DFT results

MgRhAu (space group Cm, no. 8) / r2SCAN meta-GGA / bulk modulus B$_0$: 142 GPa
Li$_5$TcN$_4$ (space group Pmmn, no. 59) / r2SCAN meta-GGA / average volume per atom: 10.6 Å^3/atom
YbAtF (space group P4/nmm) / r²SCAN+rVV10 / number of electrons in occupied 2p states per F atom: 5.6 / centroid of the occupied F 2p PDOS (E$_{VBM}$ = 0): -8.65 eV
BaMgZn$_2$Al (space group I4mm, no. 107) / r2SCAN meta-GGA / resistivity × MFP, worst axis: 18.1 ×10⁻¹⁶ Ω m²
Ca$_2$RhSi (space group R3m, no. 160) / r²SCAN+rVV10 / DOS at E$_F$: 0.70 per eV per atom
NaScSe2O6 (space group Pnma, no. 62) / r²SCAN shifted to the HSE06 gap / refractive index along the a axis at 589 nm: 1.79 / index of refraction along b at a wavelength of 589 nm: 1.91 / n$_c$(589 nm): 1.87
Ni9Zn2Al (space group P4/mmm) / r2SCAN meta-GGA / average volume per atom: 11.0 Å^3/atom
Sc$_4$Co$_3$Au (space group P4/mmm, no. 123) / r2SCAN meta-GGA / plasma frequency ω$_p$: 3.55 eV / RMS Fermi velocity: 4.53 ×10⁵ m/s / ρ$_0$ × λ: 20.1 ×10⁻¹⁶ Ω m² / minimum unscreened plasma frequency: 1.33 eV / maximum Drude plasma frequency: 4.25 eV / ρ × λ (best axis): 14.7 ×10⁻¹⁶ Ω m²
TiIrCuZn (space group I$\bar{4}$m2, no. 119) / r2SCAN meta-GGA (remark: metallic, and in good metals electrons carry most of the heat) / ratio of bulk to shear moduli (K/G): 3.23 / speed of sound (longitudinal): 4.90 km s⁻¹ / transverse sound velocity: 2.29 km s⁻¹ / Debye velocity: 2.58 km s⁻¹ / Debye temperature θ$_D$: 322 K / glass limit of κ$_{lat}$: 0.92 W/mK
Ca$_5$Pt$_2$Au (space group I4/mcm, no. 140) / r2SCAN meta-GGA / DOS at E$_F$ with SOC: 0.55 per eV per atom
Mo$_3$Rh$_5$ (space group Amm2, no. 38) / r2SCAN meta-GGA / λ$_{dip}$ (reflectance): 560 nm / dip reflectance: 66 %
NbMn$_3$B$_2$ (space group P6/mmm, no. 191) / r2SCAN meta-GGA / small-sphere absorption in water over the 400–700 nm range: 13 μm²/μm³ / small-sphere absorption in water over the 700–1350 nm range: 4.6 μm²/μm³